First-principles data

* HgAsP, (11-20) surface slab, with a thickness of about 9 Å, orientation given in the ordered crystal's own axes: DFT-HSE06 calculated lowest direct bandgap 0.523 eV
* triclinic In2AlGaSe4 (indium aluminum gallium selenide) [P1]: DFT-r2SCAN calculated band gap Eg 0.87 eV
* orthorhombic Sr2CdO3 (strontium cadmium oxide) [Imm2], neutral missing Cd atom (v_Cd), relative to the pure elements, supercell of 30 atoms: DFT-HSE06 (remark: doubtful: it includes the strain energy of another functional's geometry) defect formation energy 4.46 eV
* HfSn4S3Se7 [P3m1]: PBE0 calculated largest energy gap near the Fermi level 1.629 eV, calculated HOMO-LUMO energy gap ΔEHL 1.629 eV
* FeCo2Ga [Fm-3m], Sc substituting for Fe, 1 in 8: DFT-PBEsol density of electronic states g(E) within roughly 0.4 eV on either side of the Fermi level 0.478 states/eV per atom, spin polarisation near the Fermi level 2.36 %, net μ_spin per cell 35.14 Bohr magnetons, largest on-site spin moment 2.797 Bohr magnetons
* (10-10)-oriented C14 Nb2Ni3Si surface, film thickness 8.3 Å: DFT-PBEsol workfunction 4.26 eV
* Ni2Cu2Al3 [R3m], (11-20) surface, 6.7 Å film: DFT-r2SCAN workfunction 4.33 eV
* tetragonal HfCoSi (hafnium cobalt silicide) [P4/nmm], (100) face, film thickness 9.2 Å: DFT-r2SCAN mean nearest-neighbour distance 2.398 Å, slab thickness d between the centres of the outermost atoms 7.646 Å, shortest interatomic distance 2.237 Å